First-principles data

* amorphous gallium zinc oxide with an atomic Ga:Zn ratio of 2:1, O atom (bonded to 3 Ga; 3.32 Å from the defect) at an O vacancy (charge 0; the missing O was bonded to 2 Ga and 2 Zn; nearest metals Zn at 1.6 Å, Zn at 1.6 Å, Ga at 1.9 Å, Ga at 2.5 Å and Ga at 3.5 Å): HSE06 on r2SCAN geometries (remark: such values missed their lab check; a learned potential made the glass) quadrupole coupling C_Q of ¹⁷O 4.49 MHz
* amorphous In-Ga oxide (In:Ga = 1:2), O atom (bonded to 3 Ga at 1.86 to 1.95 Å), defect-free, quenched sample 6: DFT-r2SCAN (remark: such values missed their lab check; a learned potential made the glass) quadrupole coupling C_Q of ¹⁷O 5.89 MHz, field-gradient asymmetry η 0.21
* amorphous In-Ga oxide (In:Ga = 2:1), O atom (bonded to 3 In and 1 Ga; 3.54 Å from the defect) at interstitial H (charge +1; as a hydroxyl; nearest metals In at 2.3 Å, In at 2.6 Å, In at 2.7 Å, In at 2.7 Å and Ga at 3.0 Å): HSE06 on r2SCAN geometries (remark: such values missed their lab check; a learned potential made the glass) quadrupole coupling C_Q of ¹⁷O 2.92 MHz
* amorphous indium zinc oxide with an atomic In:Zn ratio of 2:1, O atom (bonded to 1 In and 2 Zn; 3.90 Å from the defect) at an O vacancy (charge +2; the missing O was bonded to 3 In and 1 Zn; nearest metals In at 2.3 Å, Zn at 2.4 Å, In at 2.7 Å, In at 2.8 Å and In at 3.0 Å): HSE06 on r2SCAN geometries (remark: such values missed their lab check; a learned potential made the glass; includes a lasting rearrangement of the glass; the sign means little, as η is near 1) quadrupole coupling C_Q of ¹⁷O 2.36 MHz
* amorphous indium gallium zinc oxide with an atomic ratio of In:Ga:Zn = 5:1:6, O atom (bonded to 2 In and 3 Zn; 3.85 Å from the defect) at interstitial H (charge +1; as a hydroxyl; nearest metals Ga at 2.6 Å, In at 2.7 Å, In at 2.8 Å, In at 2.9 Å and Zn at 3.3 Å): LAK on r2SCAN geometries (remark: such values missed their lab check; a learned potential made the glass) quadrupole coupling C_Q of ¹⁷O 2.63 MHz
* amorphous gallium zinc oxide with an atomic Ga:Zn ratio of 1:5, O atom (bonded to 4 Zn at 1.96 to 2.00 Å) (the lower in coupling of 2 such), quenched, defect-free, sample ID 4: HSE06 on r2SCAN geometries (remark: such values missed their lab check; a learned potential made the glass) quadrupole coupling C_Q of ¹⁷O -1.81 MHz
* amorphous indium gallium zinc oxide with an atomic ratio of In:Ga:Zn = 1:3:2, O atom (bonded to 1 In, 2 Ga and 1 Zn; 3.83 Å from the defect) at an O vacancy with one H 3.9 Å away (charge -1; as H on metal; the missing O was bonded to 1 Ga and 3 Zn; the metals nearest to the vacant site are Ga at 1.6 Å, Zn at 1.6 Å, Ga at 2.0 Å, Ga at 3.2 Å and Ga at 3.3 Å): DFT-r2SCAN (remark: such values missed their lab check; a learned potential made the glass; it may ionize in a larger cell; metals trap two of the electrons, and in HSE06 such forms are almost never as stable as charge +1) quadrupole coupling C_Q of ¹⁷O 3.67 MHz, field-gradient asymmetry η 0.85
* amorphous gallium zinc oxide with an atomic Ga:Zn ratio of 1:1, O atom (bonded to 1 Ga and 2 Zn; 2.90 Å from the defect) at an O vacancy (charge 0; the missing O was bonded to 1 Ga and 2 Zn; nearest metals Ga at 1.5 Å, Zn at 1.8 Å, Zn at 2.1 Å, Ga at 2.8 Å and Ga at 3.3 Å): DFT-r2SCAN (remark: such values missed their lab check; a learned potential made the glass; the sign means little, as η is near 1) quadrupole coupling C_Q of ¹⁷O 5.20 MHz, field-gradient asymmetry η 0.91
* amorphous indium gallium oxide with an atomic In:Ga ratio of 3:1, O atom (bonded to 4 In at 2.17 to 2.25 Å), quenched, defect-free, sample ID 7: HSE06 on r2SCAN geometries (remark: such values missed their lab check; a learned potential made the glass; the sign means little, as η is near 1) quadrupole coupling C_Q of ¹⁷O 1.58 MHz
* amorphous indium gallium zinc oxide with an atomic ratio of In:Ga:Zn = 1:4:1, O atom (neighbours Ga at 1.89 Å (which has 4 O), Ga at 1.96 Å (4 O), Ga at 1.98 Å (4 O), Zn at 2.19 Å (4 O); 3.83 Å from the defect) at an O vacancy (charge +2; the missing O was bonded to 3 Ga; nearest metals Ga at 2.4 Å, Ga at 2.8 Å, Ga at 2.9 Å, Ga at 3.2 Å and Ga at 3.3 Å): DFT-r2SCAN (remark: such values missed their lab check; a learned potential made the glass; includes a lasting rearrangement of the glass) quadrupole coupling C_Q of ¹⁷O 3.44 MHz, field-gradient asymmetry η 0.34
* amorphous indium gallium zinc oxide with an atomic ratio of In:Ga:Zn = 4:1:1, O atom (bonded to 3 In and 2 Zn at 2.05 to 2.61 Å), quenched, defect-free, sample ID 5: HSE06 on r2SCAN geometries (remark: such values missed their lab check; a learned potential made the glass) quadrupole coupling C_Q of ¹⁷O -1.91 MHz
* amorphous In-Ga-Zn oxide (In:Ga:Zn = 3:2:1), O atom (bonded to 3 In and 1 Zn; 3.18 Å from the defect) at an O vacancy holding two H (charge 0; as two H on metals; the missing O was bonded to 1 In, 1 Ga and 1 Zn; nearest metals Ga at 1.8 Å, Zn at 1.9 Å, In at 2.2 Å, Ga at 3.2 Å and Ga at 3.5 Å): HSE06 on r2SCAN geometries (remark: such values missed their lab check; a learned potential made the glass) quadrupole coupling C_Q of ¹⁷O 2.38 MHz